crystal & symmetry & system & theory & remark & result & measured \\
\hline
rhombohedral Sb2 Sn1 Te4 & R$\bar{3}$m & - & HSE06 & - & theoretical largest spacing between adjacent energy levels near the Fermi level 0.400 eV; theoretical occupied-unoccupied gap 0.400 eV & - \\
tetragonal Se4 Ti5 & I4/m & - & r²SCAN & - & E$_{form}$ -1.19 eV per atom & - \\
rhombohedral Cr$_{3}$C$_{2}$ (trichromium dicarbide) & R$\bar{3}$c & Fe incorporated on the Cr sublattice (Fe$_\text{Cr}$), 1 in 24 & r²SCAN & doubtful: the cells may be in different spin or electronic states, so their differences needn't come from the stated change & substitutional energy -2.02 eV & - \\
tetragonal Ba1 In3 Pt1 & P4/nmm & - & HSE06 & - & average DOS within approximately ±0.4 eV of the Fermi level 0.411 states/eV per atom & - \\
tetragonal Ag1 Pd8 & I4/mmm & (100) surface, 8.3 Å film & PBEsol & - & surface energy γ 1.98 J m-2 & - \\
L12 TiCo$_{3}$ & - & Ge incorporated on the Ti sublattice (Ge$_\text{Ti}$), 1 in 8 & PBEsol+DMFT & - & long-time d-shell moment in the paramagnet (maximum over sites) 0.395 μB; largest instantaneous d-shell magnetic moment 1.614 μB & - \\
orthorhombic C1 Ge3 Sn2 & Imm2 & - & PBEsol & - & lowest optical phonon frequency at Γ (imaginary shown as negative) 42.61 cm^-1 & - \\
fluorite calcium difluoride & - & W incorporated on the Ca sublattice (W$_\text{Ca}$), 1 in 8 & PBE0 & - & theoretical largest spacing between adjacent energy levels near the Fermi level 4.915 eV; theoretical occupied-unoccupied gap 2.595 eV; total spin moment per cell 4 μB; maximum local spin moment 2.376 μB & undoped CaF2 (Fm-3m): band gap 12.6 eV \\
hexagonal Au2 Nb1 & P6/mmm & - & PBEsol+D3(BJ)+SOC & - & average DOS within approximately ±0.4 eV of the Fermi level 0.339 states/eV per atom & - \\
cubic ordered Mg$_{0.5}$Zn$_{0.5}$Pt$_{3}$ & Fm$\bar{3}$m & - & PBEsol & - & average DOS within approximately ±0.4 eV of the Fermi level 0.757 states/eV per atom; G$_{VRH}$ 88.91 GPa; isotropic Young's modulus in the Voigt–Reuss–Hill (VRH) scheme 236.2 GPa; highest Γ-point phonon frequency of the simulation cell 293.8 cm^-1; enthalpy of mixing ΔH$_{mix}$ from the Pm$\bar{3}$m end members MgPt$_{3}$ and ZnPt$_{3}$ 3.078 meV atom⁻¹; polycrystalline Poisson's ratio ν (Hill average) 0.328 & - \\
MgInSnBi & P4mm & (110) surface, 7.3 Å film & r²SCAN+SOC & - & average DOS within approximately ±0.2 eV of the Fermi level 0.545 states/eV per atom & - \\
triclinic As2 Mg1 Pd4 & P1 & - & MS-PBEl & - & average DOS within approximately ±0.4 eV of the Fermi level 0.390 states/eV per atom & - \\
α-gadolinium(III) sulfide & - & As incorporated on the S sublattice (As$_\text{S}$) (site 3 of 3), 1 in 24 & PBEsol & - & total spin moment per cell 113 μB; maximum local spin moment 6.977 μB & - \\
Sr2Pd2Al & Fdd2 & - & PBEsol & - & average DOS within approximately ±0.2 eV of the Fermi level 0.534 states/eV per atom & - \\
Zr3N & R-3c & (11-20) surface, 14.0 Å film & r²SCAN & - & mean nearest-neighbour distance 2.233 Å; film thickness (nucleus to nucleus) 12.86 Å; minimum distance between any two atoms 2.141 Å & - \\
hexagonal Ca2 Ir3 Ti1 & P6$_{3}$/mmc & neutral Ti vacancy defect (v$_\text{Ti}$), 36-atom cell & r²SCAN & - & mean radial displacement of the defect's first coordination shell (positive outward) 0.009 Å; largest displacement of a host atom 0.218 Å & - \\